Calculated properties

a C vacancy near the interface of SiO2 on the polar faces of 4H-SiC, 1.3 Å into the 4H-SiC from interface 1, the Si face, (0001), of 4H-SiC against SiO2, at a site bonded to 4 Si by r²SCAN (remark: one site in one model; the defect moves or rebonds away from this site; the same calculation in HSE06 missed its lab check) → (+2/+1) charge transition level above the VBM of 4H-SiC 1.05 eV